an O vacancy near the interface of amorphous HfO2 on amorphous In3GaZn2O8, 1.2 Å into the amorphous HfO2 from interface 2, total charge 0, reaction: the O vacancy + H2 → 2 H on its cations | DFT-r2SCAN (remark: one path at one site in one model; an end point may not be fully relaxed; may include a change elsewhere in the stack; more than one step, with one saddle converged; the path dips below its start; the reactants have a lower arrangement; only H's modes are counted, with one too many at the saddle; not checked against measurements) | ZPE correction to E_a,fwd with ordinary hydrogen (protium) -0.118 eV | ΔE_ZPE‡ (forward, D) -0.083 eV | ZPVE correction to the reverse reaction barrier with H -0.078 eV | ZPE(transition state) − ZPE(final state) for deuterium -0.055 eV | change in reaction energy due to zero-point energy, for hydrogen -0.039 eV | ΔE_ZPE (reaction, D) -0.028 eV